First-principles data

Compound; Space group; Theory; Remark; Formation energy per atom [eV/atom]
BiSeTeTl; C2/m; DFT-LDA; doubtful: it includes the strain energy of another functional's geometry; -0.29
Cr₃CuO₈Y; P3m1; PBE+U; -; -2.24
MnNi₂Pt; Cmmm; MACE-MPA-0 (machine-learned potential); not the ground state; -0.16
BiSbSeTe2; Cm; PET-MAD-S 1.6+D3(BJ) (machine-learned potential); -; -0.20